compound & symmetry & theory & result \\
\hline
Ge₃Rh₅(101̄0) surface & P6₃/mcm & r2SCAN meta-GGA & surface energy per unit area 1.53 J m-2 \\
GaLiS₈Se₂Zn₈ & P2₁ & HSE06 hybrid DFT & calculated direct gap Eg^dir 2.96 eV \\